{"formula": "Ga3Al3P4Sb2", "sg": "Cm", "xc": "r2SCAN meta-GGA", "lattice parameter along the a axis [Å]": 13.33, "b-axis length [Å]": 4.020, "cell parameter along the c axis [Å]": 11.38}
{"formula": "NbZr3S8", "sg": "R-3m", "xc": "HSE12s", "computed bandgap energy [eV]": 0.00}